We ran transition-state theory on optB88-vdW//r²SCAN+rVV10 on the reaction O-H* + Ir(acac)3 → O-Ir(acac)2* + Hacac (Ir(acac)3 = tris(acetylacetonato)iridium) at a full inhibitor layer of (dimethylamino)trimethylsilane (bound by SiMe3(NMe2) + H* → SiC3H9* + C2H7N; 2.8 per nm²) on amorphous SiO2 film surface with an areal OH density of 4.1/nm² (1.45 nm² supercell, gas pressure 10 Pa) (remark: not checked against measurements; crowded by its periodic images; from a constrained structure, not a true saddle; one patch of a glass that a learned potential made; the final products' energy is unknown; the slab has a lower form; with estimated vibrations) and found that its common logarithm of the net per-site reaction rate in s⁻¹ at 150 °C, competition from other reactions ignored is -47.7, its common logarithm of the net per-site reaction rate in s⁻¹ at 250 °C, competition from other reactions ignored is -39.4 and its common logarithm of the net per-site reaction rate in s⁻¹ at 350 °C, competition from other reactions ignored is -33.8.